Simulation summary

crystal, system, theory, remark, molecular adsorption energy (negative if bound) [eV]
bare amorphous HfO2, "MoF6 adsorbed, 1.19 nm² cell", r2SCAN+rVV10, "a lower, reacted state exists; includes a rearrangement of the surface; one patch of a glass that a learned potential made", -3.09